DFT results

The band of the umbrella of CH3 bonded to Si (one mode per cell) at the reacting site after the step SiH3CH3(g) → SiH2CH3* + H* (at the two atoms of one dimer (bare Si and bare Ge)) on bare Si(001) slab with the (2×1) reconstruction (cell covering 2.4 square nanometres) was studied in PBEsol (remark: not checked against measurements; the product may have lower forms; rough, from few k-points), where its in-plane infrared intensity I_x + I_y per cell equals 2.9 km/mol.
The band of the symmetric C-H stretch of CH3 bonded to In (2 modes per cell) at the reacting site after the step O-H* + InMe3 → O-InMe2* + CH4 on (101) surface of α-cristobalite SiO2 with 4.9 Q³ silanols/nm² (cell covering 1.6 square nanometres) was studied in r2SCAN+rVV10 (remark: not checked against measurements; the product may have lower forms), where its IR intensity per cell with the field normal to the surface equals 3.0 km/mol.